compound  symmetry  theory  modulus of rigidity (G) [GPa]  modulus of elasticity in tension [GPa]
TiP  P63/mmc  DFT (PBE)  92  226
Ag2Pb3Se4  R-3m  r2SCAN+rVV10  23  61